r2SCAN+rVV10 with HSE06 band edges predicts that a Si_Se center in 2H-WSe2 (remark: a charge may not be stable) has a minimum stable charge q_min of -2 e. r2SCAN+rVV10 with HSE06 band edges predicts that a Pt_i center in zinc-blende InP (remark: a lower state may be missing; a further charge may be stable) has a minimum stable charge q_min of 0.00 e. r2SCAN with HSE06 band edges predicts that a Cr_Ga center in rhombohedral zinc indium gallium oxide (ZnInGaO4) (R3m, rhombohedral) (remark: this method missed its lab check) has a minimum stable charge q_min of 0.00 e. r2SCAN with HSE06 band edges predicts that interstitial W in wurtzite GaN (P63mc) (remark: a lower state may be missing; a further charge may be stable) has a minimum stable charge q_min of 0.00 e. DD-RSH-CAM gives a C_Mo center in 2H-MoSe2 (remark: a charge may not be stable) a minimum stable charge q_min of -2 e. r2SCAN with HSE06 band edges gives a Br_Ge center in zinc-blende Ge0.5Si0.5 (remark: a lower state may be missing) a minimum stable charge q_min of 0.00 e. DD-RSH-CAM gives a Ge_Hf center in CdI2-type HfS2 a minimum stable charge q_min of -2 e. HSE06 predicts that a Co_i center in cubic ordered In0.75Al0.25As (P-43m, cubic) (chemically ordered alloy) (remark: a lower state may be missing; a further charge may be stable; this method missed its lab check) has a minimum stable charge q_min of 0.00 e.